Simulation summary

- AsS$_2$Tl (P$\bar{1}$): r2SCAN+rVV10 m$_e$* 0.33 m_0
- silver indium titanium selenide Ag$_3$InTiSe$_4$ (P$\bar{4}$3m): HSE06 m$_e$* 1.53 m_0
- In$_2$LiMg$_4$NaSe$_8$ (Pm): PBEsol m$_e$* 0.16 m_0
- Ge2SeTe (R3m): r²SCAN m$_e$* 0.24 m_0
- Ba$_2$H$_2$Se (P$\bar{3}$m1): SCAN+rVV10 m$_e$* 0.65 m_0
- GaAl4P2As3 (Imm2): PBEsol (remark: doubtful) m$_e$* 0.37 m_0
- Re2STe3 (P-1), sheet, 1 layer: HSE06+D3 (remark: doubtful: the result may have an error that comes from the set-up or the analysis) m$_e$* 2.31 m_0
- CuO$_8$P$_2$Zn$_2$ (P$\bar{1}$): PBEsol (remark: doubtful) m$_e$* 3.62 m_0
- AlGe$_2$InO$_8$Sr (P3): PBEsol m$_e$* 0.42 m_0
- S$_4$Sb$_6$Te$_5$ (Cm): rVV10 (remark: doubtful: the gap is so narrow that the bands may be inverted) m$_e$* 0.15 m_0
- GeSSe$_7$Sn$_3$ (Cm), nanosheet, 1 layer thick: r²SCAN (remark: doubtful) m$_e$* 0.35 m_0
- Li2BaSiSSe3 (Cm): HSE06 m$_e$* 0.39 m_0